In₅PAs₄ [Imm2] by SevenNet-0 (machine-learned potential) => θD^el 203.2 K
Ga₅Cu₂Ba [Immm] by PBEsol => θD^el 299.7 K
Sc₂GeTe [R3m] by PBEsol => θD^el 301.7 K
ZrAl₂PbO₆ [P-3m1] by PBEsol => θD^el 451.5 K
WNbHf₂C₄ [C2/m] by PBEsol => θD^el 606.9 K
In₅PAs₃Sb [Imm2] by PET-OMat-S (machine-learned potential) => θD^el 229.1 K
ZnHg₂MgS₄ [R3m] by PBEsol => θD^el 214.5 K
Cs2MgBr2Cl2 [I4/mmm] by MACE-MPA-0+D3(BJ) (machine-learned potential) => θD^el 158.1 K
In₂PSb [Ima2] by PET-MAD-S 1.6 (machine-learned potential) => θD^el 224.2 K
Sn₂Ag₂Ba₃ [C2/m] by PBEsol => θD^el 155.3 K
Pt3PdCoNiSi6 [Pm] by r2SCAN => θD^el 392.4 K
BiCuSF₂ [Cmcm] by PBEsol => θD^el 193.9 K
CaBaO₂ [P4/mmm] by HSE06 => θD^el 403.5 K
TiHf₃O₈ [Immm] by PBEsol => θD^el 513.4 K
BeNaP [P4/nmm] by PBEsol => θD^el 543.7 K
TiZr₂Al₄O₁₂ [R-3] by SevenNet-l3i5 (machine-learned potential) => θD^el 736.4 K
InCdLiTe₂Se [P1] by r2SCAN => θD^el 172.4 K
Al2Si2S5O [Cm] by HSE06 => θD^el 555.7 K
AuCs₅Br₄ [I4/mmm] by PBEsol => θD^el 105.0 K
InSc₂Cu₃O₆ [C2/m] by HSE06 => θD^el 418.7 K
Pb₃S₂Se [Immm] by PBEsol => θD^el 220.8 K
GaNi₅Ir₂ [Fmmm] by PBEsol => θD^el 397.5 K
CuPd₂Pt [Cmcm] by PBEsol => θD^el 290.3 K
RuOs₃Ti₄Hf₈ [I4/mmm] by SevenNet-l3i5 (machine-learned potential) => θD^el 178.1 K
Cd₂PbCs₂Se₄ [C2/m] by PET-OMAD-S+D3(BJ) (machine-learned potential) => θD^el 172.7 K
Ru₂Ca₂BC [P4mm] by r2SCAN => θD^el 328.8 K
RhSrBaO₃ [C2/m] by PBEsol => θD^el 393.6 K
Fe₄Si₃Ge [Im-3m] by r2SCAN => θD^el 576.2 K
Au₂Ba₃Ge₄ [C2/m] by PBEsol => θD^el 217.9 K
RhPdZnAl [P4mm] by PBEsol => θD^el 377.0 K
GaKSe₂ [C2/c] by r2SCAN => θD^el 166.7 K
Ga₂Rh₄Mg₅ [P-1] by PBEsol => θD^el 344.2 K